Computed values

When CaLaAu$_{10}$ in Pmmm is calculated with r2SCAN, the spectral reflectance R(λ) at 450 nm is 48 %, the spectral reflectance R(λ) at 550 nm is 53 %, the spectral reflectance R(λ) at 633 nm is 66 % and the spectral reflectance R(λ) at 650 nm is 66 %.
When La$_4$Ru in I4$_1$/amd is calculated with r2SCAN, the shear modulus G is 15.7 GPa, the modulus of elasticity is 40.3 GPa, the Poisson's ratio ν is 0.29, the mass density is 6.30 g/cc, the bulk modulus is 30.3 GPa and the universal anisotropy index A^U is 0.21.
We ran r2SCAN on Ni7Pt2Cu in P-1 and found that its spontaneous magnetization is 0.58 T and its degree of spin polarisation at the Fermi energy is -60 %.
When La$_2$CuPtO$_6$ in P2$_1$/c is calculated with r2SCAN, the shortest Cu–O distance is 1.95 angstrom, the shortest Pt–O distance is 2.03 angstrom and the shortest La–O distance is 2.42 angstrom.
When BaTl$_4$ in C2/m is calculated with r2SCAN, the interband ε$_2$ at 0.5 eV is 85, the interband ε$_2$ at 0.75 eV is 68, the interband ε$_2$ at 1 eV is 46, the interband ε$_2$ at 1.25 eV is 37, the interband ε$_2$ at 1.5 eV is 31 and the interband ε$_2$ at 2 eV is 23.
We ran r2SCAN+U+rVV10 on Rb$_3$CaMn$_2$Cl$_9$ in P-3m1 and found that its energy above the ground-state hull is 7 meV per atom and its mass density is 2.98 g/cc.
When Ba$_3$Lu$_2$MoO$_9$ in P-3m1 is calculated with HSE06, the calculated lowest direct bandgap is 3.09 eV, the bandgap calculated with spin–orbit coupling (SOC) is 3.03 eV and the calculated smallest direct gap including spin–orbit coupling (SOC) is 3.03 eV.
We ran r2SCAN+U on Sr$_2$CoHfO$_6$ in Fm-3m and found that its EFG V$_{zz}$ (Sr) is 0.43 ×10²¹ V/m², its η$_Q$(Sr) is 0.00, its Sr quadrupolar coupling constant C$_Q$ (absolute value) is 3.15 MHz, its highest zero-field quadrupole resonance frequency of the Sr nuclei is 0.524 MHz, its EFG V$_{zz}$ (Co) is 14.2 ×10²¹ V/m² and its η$_Q$(Co) is 0.00.